Calculated properties

According to r2SCAN + spin-orbit coupling, n-type conduction in N6WZr3 [Cmc21] has a Seebeck coefficient at 900 K and a carrier concentration of 1e+18 cm⁻³ of -727 uV/K, a Seebeck coefficient at 900 K and a carrier concentration of 1e+19 cm⁻³ of -529 uV/K, a Seebeck coefficient at 900 K and a carrier concentration of 1e+20 cm⁻³ of -333 uV/K and a Seebeck coefficient at 900 K and a carrier concentration of 1e+21 cm⁻³ of -152 uV/K.